RPBE on r2SCAN+rVV10 geometries predicts that single W atom on freestanding 1H-WSe<sub>2</sub> monolayer with one Se vacancy in the top Se layer (remark: not checked against measurements; from below, a trap on the path costs more to leave; assumes that the spin changes freely) has an energy barrier for penetration through the sheet from above, measured from the landing site of 3.64 eV and a through-sheet diffusion barrier from below, starting at the landing site of 0.39 eV.

LAK on r2SCAN geometries predicts that a Ga atom (bonded to 4 O at 1.81 to 1.87 Å) in non-crystalline In–Ga–Zn oxide with [In]:[Ga]:[Zn] = 2:3:1 (defect-free, melt-quenched sample 2) (remark: such values missed their lab check; a learned potential made the glass) has a ⁷¹Ga quadrupolar coupling constant C_Q of 13.3 MHz.

DFT (PBEsol) gives Ba-doped tetragonal (P42/nmc) ZrO<sub>2</sub> with Ba on 3.12% of cation sites and compensating vacancies on 1.56% of O sites (film constrained in plane to the (001) net of the polar phase, biaxially strained by -2%, own lowest-energy orientation, alloy modeled by one Zr<sub>31</sub>BaO<sub>63</sub> SQS) (remark: the same calculation in r2SCAN+rVV10 missed its lab check) a relative energy with respect to the ferroelectric Pca2_1 film of 22.8 meV per formula unit.

HSE06 ΔSCF gives an N atom (bonded to 2 Si at 1.75 to 1.78 Å and 1 Ga at 1.98 Å; 2.7 Å from the defect's centre; 1.3 Å into the amorphous Si3N4 from the interface at the Ga face (0001) of GaN) at an N vacancy (charge -1; 1.5 Å into the amorphous Si3N4 from the interface at the Ga face (0001) of GaN) in a stack of slab of GaN with Si<sub>3</sub>N<sub>4</sub>-covered polar faces (remark: atoms' shifts narrowly missed their lab check; one small model of the interface; a bond of the stack has broken) a defect-induced shift in the N 1s binding energy of the same atom of -2.24 eV.

rev-vdW-DF2 predicts that the elementary step CH<sub>2</sub>C(CH<sub>2</sub>)CHO* + O* → CH<sub>2</sub>C(CH<sub>2</sub>)CO* + OH* on Ru(10-11) has a C–H distance in the transition state, breaking bond of 1.51 Å, a hydrogen-oxygen distance in the activated complex (bond being formed) of 1.18 Å, a ν<sub>imag</sub> of the transition state (magnitude, slab frozen) of 1430 cm^-1, a transition-state net Bader charge of the adsorbate of -1.39 e and a ZPE(TS) − ZPE(reactant state) of -0.11 eV.

one-shot HSE06 on r2SCAN+rVV10 orbitals and geometries gives a free-standing wurtzite (P6_3mc) GaN(11-20) slab with 10 cation layers (1 NH<sub>3</sub> adsorbed on each surface per 29 Å² cell) (remark: this method missed its lab check; sensitive to the arrangement of H; the k-mesh can miss a band edge) an ionization energy from the bulk VBM averaged over both surfaces of 5.98 eV.

HSE06 (partly with r2SCAN force constants) + T-matrix and Boltzmann transport gives W substituting for Si in 4H-SiC (neutral defects on silicon k sites in 4H, 2 unpaired spins each, orientationally averaged) (remark: the same calculation in r2SCAN missed its lab check; leaves out scattering by the defect's spin or reorientation; rough, as it's largely extrapolated to long waves; from a small supercell, whose images affect the defect strongly) a phonon thermal conductivity at 300 K and a defect density of 1 × 10²¹ cm⁻³ of 38.2 W/(m K).

transition-state theory on r2SCAN+rVV10 gives the reaction O-[C4H12NSi]* + RuCp2 → O-Ru(C5H5)* + [C4H12NSi]C5H5 (RuCp2 = bis(cyclopentadienyl)ruthenium) at a full inhibitor layer of bis(dimethylamino)dimethylsilane (bound by SiMe2(NMe2)2 + H* → SiC4H12N* + C2H7N; 0.7 per nm²) on methylated a-SiO<sub>2</sub> slab modeling SiOCH, bearing 2.8 Si-CH<sub>3</sub> groups and 1.4 OH groups per nm² (1.45 nm² supercell, gas pressure 10 Pa) (remark: not checked against measurements; a higher saddle may lie on the way; one patch of a glass that a learned potential made; the slab may have a lower form; with estimated vibrations) a log10 of the site-normalised net rate (s⁻¹) at 150 °C, parallel reactions not considered of -36.9, a log10 of the site-normalised net rate (s⁻¹) at 250 °C, parallel reactions not considered of -29.4 and a log10 of the site-normalised net rate (s⁻¹) at 350 °C, parallel reactions not considered of -24.7.

rev-vdW-DF2 gives the reaction CH3CH* → CH3C* + H* on Al/Co-terminated CoAl(110) (remark: not checked against measurements) a reaction energy with each species adsorbed separately of -0.79 eV.

r2SCAN with semicore states gives an O atom (bonded to 2 In, 1 Ga and 1 Zn at 1.88 to 2.32 Å) in amorphous InGaZnO<sub>4</sub> generated with a cooling rate of 3 K/ps (defect-free, melt-quenched sample 5) (remark: such values missed their lab check; a learned potential made the glass; the sign means little, as η is near 1) a ¹⁷O C_Q of -3.53 MHz.

DD-PBE0 predicts that H interstitial in 4:1:1 (In:Ga:Zn) amorphous In-Ga-Zn oxide (remark: a learned potential made the glass; not checked against measurements) has a (+1/-1) transition level standard deviation over samples (most stable site per charge, only hydride configurations in the -1 state) of 0.19 eV.

ωB97M(2)//PBE0-D3(BJ) gives the gas-phase reaction PMe3 → PMe2 + Me a BDE at 298 K of 315.4 kJ/mol.

HSE06 on r2SCAN geometries gives an O atom (bonded to 3 Ga at 1.87 to 1.92 Å) in amorphous form of Ga<sub>2</sub>O<sub>3</sub> (defect-free, melt-quenched sample 3) (remark: such values missed their lab check; a learned potential made the glass) a ¹⁷O C_Q of 4.48 MHz.

HSE06 ΔSCF on r2SCAN geometries gives a Zn atom (with a share of the trapped electrons; neighbours O at 1.98, 2.00 and 2.09 Å; nearest metal In at 2.58 Å; 1.82 Å from the defect) at an O vacancy (charge 0; the missing O was bonded to 3 In and 1 Zn; nearest metals In at 1.7 Å, Zn at 1.8 Å, In at 2.2 Å, In at 3.0 Å and In at 3.3 Å) in a-In-Zn-O (cation ratio In:Zn = 2:1) (remark: not checked against measurements; a learned potential made the glass; it may ionize in a larger cell) a ΔE<sub>B</sub>(Zn 2p) with respect to the pristine-film Zn average of -0.19 eV.

r2SCAN+rVV10 gives the band of the O-H stretch of OH bonded to two Al (the lower in wavenumber of 2 such; 3 modes per cell) at the reacting site before the step O-H* + MoF6 → O-MoF5* + HF on hydroxylated alpha-Al<sub>2</sub>O<sub>3</sub> (0001) carrying 15.3 × 10¹⁴ bridging OH/cm² (1.4 nm² surface cell) (remark: such values missed their lab check in r2SCAN+rVV10) a harmonic vibrational frequency (intensity-weighted average) of 3806 cm^-1, a 0→1 transition wavenumber (Morse oscillator estimate) of 3619 cm^-1 and a harmonic wavenumber after deuteration (H → D) of 2769 cm^-1.

r2SCAN+rVV10//rev-vdW-DF2 gives the reaction Cu(hfac)* → Cu(CF3C(O)CC(CF3)O)* + H* on Cu(111) (hfac: hexafluoroacetylacetonate) (remark: the same calculation in rev-vdW-DF2 missed its lab check) an energy barrier for the surface reaction from the adsorbed initial state of 2.36 eV.

scalar-relativistic Hartree-Fock predicts that an isolated pair of neutral Ar and Os atoms (lowest electronic state found, relative to the separate atoms) (remark: not checked against measurements; lacks spin-orbit coupling, which matters here) has an interaction energy at a separation of 1 Å of 146.0 eV, an interaction energy at a separation of 1.1 Å of 94.43 eV, an interaction energy at a separation of 1.2 Å of 62.75 eV, an interaction energy at a separation of 1.3 Å of 42.59 eV, an interaction energy at a separation of 1.4 Å of 29.41 eV and an interaction energy at a separation of 1.5 Å of 20.65 eV.

r2SCAN with semicore states gives an O atom (bonded to 3 In at 2.04 to 2.10 Å) in a-In-Ga-O (cation ratio In:Ga = 1:1) (defect-free, melt-quenched sample 1) (remark: such values missed their lab check; a learned potential made the glass) a ¹⁷O C_Q of 5.16 MHz.

HSE06 on r2SCAN geometries predicts that an O atom (bonded to 1 In and 3 Zn; 2.39 Å from the defect) at interstitial H (charge +1; as a hydroxyl; nearest metals Zn at 2.3 Å, Zn at 2.4 Å, Zn at 2.4 Å, Zn at 2.5 Å and Zn at 2.9 Å) in amorphous In-Zn oxide (In:Zn = 1:5) (remark: such values missed their lab check; a learned potential made the glass; includes a lasting rearrangement of the glass) has a ¹⁷O C_Q of 1.72 MHz.

PBEsol (partly with r2SCAN force constants) + T-matrix and Boltzmann transport predicts that W on B's site in zinc-blende BP (F-43m) (charge +1, 2 unpaired electrons, no free-carrier scattering, 1e20 defects/cm³) (remark: the same calculation in r2SCAN missed its lab check on dopants that give free carriers; leaves out scattering by the defect's spin or reorientation; from a small supercell, whose images affect the defect strongly) has a κ<sub>lat</sub> at 300 K with the defects modeled as pure mass disorder of 123 W/(m K) and a lattice thermal conductivity κ<sub>L</sub> at 300 K including only the force-constant perturbation of the defect of 176 W/(m K).

DFT (r2SCAN) gives the four-layer hexagonal inclusion on (111) in cubic AlSb (aluminum antimonide) (F-43m) (both boundaries taken together, periodic images 57 Å apart) (remark: not checked against measurements; a shift away from the gap comes only from the repetition) a theoretical band-gap shrinkage of 0.049 eV, a valence-band offset relative to the perfect crystal (positive when the edge is higher) of 0.053 eV and a conduction-band-edge shift with respect to the defect-free crystal, ΔE<sub>CBM</sub> of 0.003 eV.

RPBE//rev-vdW-DF2 gives surface-bound SiCl<sub>2</sub>N(CH<sub>3</sub>)<sub>2</sub> on silicon-terminated Mo<sub>3</sub>Si(110) (remark: the same calculation in rev-vdW-DF2 missed its lab check) an E<sub>form</sub> relative to CH<sub>4</sub>, NH<sub>3</sub>, SiH<sub>4</sub>, HCl and H<sub>2</sub> gases of 0.13 eV.

RPBE on r2SCAN+rVV10 geometries gives a wurtzite AlN(0001) thin film sandwiched between VN(110) electrodes under short-circuit conditions (8-cation-layer monodomain film, abrupt interfaces, NaCl-type VN strained to match) (remark: the same calculation in r2SCAN+rVV10 missed its lab check; the electrode is strained by up to 7.3%; an electrode reconstructed; includes any change in the interface's bonding) a change in electron Schottky barrier height on polarization reversal (P away from minus toward the electrode) of 0.46 eV.

HSE06 ΔSCF on r2SCAN geometries gives an O atom (neighbours Ga at 1.84 Å (which has 4 O), In at 2.19 Å (6 O), In at 2.28 Å (6 O), Zn at 2.35 Å (5 O); 2.68 Å from the defect) at an O vacancy (charge +2; the missing O was bonded to 2 In and 1 Zn; nearest metals Zn at 2.2 Å, In at 2.3 Å, In at 2.7 Å, Zn at 3.2 Å and In at 3.3 Å) in non-crystalline In–Ga–Zn oxide with [In]:[Ga]:[Zn] = 5:1:3 (remark: not checked against measurements; a learned potential made the glass; without the cell's charged background, about 0.2 eV higher per unit of positive charge) a ΔE<sub>B</sub>(O 1s) with respect to the pristine-film O average of 0.43 eV.

RPBE gives S at the asymmetric 82° grain boundary (-1 3 -2)/(-1 0 1) in C54 TiSi2 (lowest arrangement found, 4.97 solute atoms per nm², with a the shortest axis and c the longest) (remark: not checked against measurements; the solute changed the boundary's structure; a lower structure may exist) a mean segregation energy per solute atom (segregated state minus most stable site in bulk TiSi<sub>2</sub>) of -3.00 eV.

ωB97M(2)//PBE0-D3(BJ) gives the gas-phase reaction Ta(iBu)F4 → TaHF4 + Me2C=CH2 (remark: not checked against measurements; the saddle lies below the separated products) a one-step enthalpic barrier at 298 K of 112.0 kJ/mol.

ωB97M-V//ωB97X-D3(BJ) predicts that the dissociative attachment process e + GaCl<sub>3</sub>(PH<sub>3</sub>) → Cl⁻ + GaCl<sub>2</sub>(PH<sub>3</sub>) in the gas phase (remark: not checked against measurements) has a thermochemical threshold E<sub>th</sub>(0 K) of 0.75 eV.

r2SCAN+rVV10 predicts that the removal of one surface atom as Ni(g) on Cl/NiAl(110) with 8.7 Cl atoms nm⁻² adsorbed on the originally clean surface (0.92 nm² supercell) (remark: not checked against measurements; an upper bound) has a minimum removal energy over the sites sampled, any ligands coming from the surface of 5.23 eV.

ωB97X-D3(BJ) predicts that gaseous HfF4(CO)⁻ (doublet, anion of: carbonyltetrafluorohafnium) has an energy of zero-point vibrations of 0.379 eV, a lowest normal-mode frequency (harmonic) of 40 cm^-1 and a highest harmonic frequency of 1964 cm^-1.

PBE0-D3(BJ)//ωB97X-D3(BJ) predicts that the gas-phase dissociation La(iPrCp)3 → La(iPrCp)2 + iPrCp (remark: not checked against measurements) has a bond strength (BDE, 0 K) of 4.13 eV.

LAK predicts that substitutional O_N in the TiN(001)-electrode/a-ZrO<sub>2</sub>/TiN(001)-electrode stack (in the electrode, 4.2 Å from interface 1, coordinated by 6 Ti, 8.6×10¹³ cm⁻²) (remark: one site in one model; not checked against measurements) has a ΔE<sub>f</sub> at the gate-electrode Fermi level, O<sub>2</sub> and N<sub>2</sub> molecules as references of -1.80 eV.

transition-state theory on r2SCAN+rVV10 (no better than guessing on published processes) predicts that the initial uptake of WCl5 after the inhibitor (dimethylamino)trimethylsilane (100 Pa; a full layer wherever it stays) on uncovered W(110) vs. NH<sub>2</sub>/NH-terminated amorphous Si<sub>3</sub>N<sub>4</sub> (4.3 and 4.3 per nm² respectively) (under 10 Pa of precursor) (remark: this method missed its lab check on sticking probabilities; first steps on ideal surfaces, not a film's selectivity; one patch of a glass that a learned potential made; the slab has a lower form; this approach missed its lab check on selectivity; uptake on W(110) may be too high) has a log10 of the uptake selectivity for W(110) over Si<sub>3</sub>N<sub>4</sub> (ratio of rates) at 250 °C of 0.0, a log10 of the uptake selectivity for W(110) over Si<sub>3</sub>N<sub>4</sub> (ratio of rates) at 400 °C of 0.0 and a log10 of the uptake selectivity for W(110) over Si<sub>3</sub>N<sub>4</sub> (ratio of rates) at 550 °C of 0.0.